PBEsol on r²SCAN+rVV10 geometries run on freestanding (101)-oriented ZrO₂ thin film 8 cation layers thick, cut from the ferroelectric orthorhombic Pca2_1 phase, polar axis c, 1×2 cell, with 3 × (F⁻ added on the positive face and O replaced by F on the negative face) per 74 Å² cell (remark: not checked against measurements) finished: vacuum level at the polarization's positive face minus that at its negative face = 0.12 eV